Simulation summary

[B3LYP-D4/C-PCM with no outer waters] aqueous-phase [Co(NO3)2(H2O)3], distorted pentagonal bipyramidal, quartet, ligand bound by 4 O; ligand, in any protonation state: nitrate: largest harmonic wavenumber = 3827 cm-1
[B3LYP-D4/C-PCM with no outer waters] [Mn(C3H4N2)(H2O)5]²⁺ in aqueous solution, octahedral, sextet, ligand bound by 1 ring N, protonated at ring N; ligand, in any protonation state: imidazole: largest harmonic wavenumber = 3834 cm-1
[B3LYP-D4/C-PCM with no outer waters] [ZnF3(H2O)2]⁻ in aqueous solution, trigonal-bipyramidal geometry, singlet state: largest harmonic wavenumber = 3836 cm-1
[B3LYP-D4/C-PCM with no outer waters] [Cu(HSO4)(H2O)5]⁺(aq), octahedral, doublet, ligand bound by 1 sulfuryl O, protonated at sulfuryl O; ligand, in any protonation state: sulfate: largest harmonic wavenumber = 3838 cm-1